DFT results

MoBr4* + Si* → MoBr3* + SiBr* on the Si-terminated (10-11) surface of hexagonal MoSi2 by harmonic transition-state theory on rev-vdW-DF2 (remark: this method missed its lab check on barriers; the surface itself rearranges; a much lower path may exist; further bonds break past the saddle) => common logarithm of the rate constant of the forward reaction in s⁻¹ per site, at 200 °C and unit coverages -3.0, common logarithm of the rate constant of the forward reaction in s⁻¹ per site, at 300 °C and unit coverages -0.2, common logarithm of the rate constant of the forward reaction in s⁻¹ per site, at 400 °C and unit coverages 1.8, log10 of the reverse rate constant in s⁻¹ at 300 °C, per site at unit coverages -3.1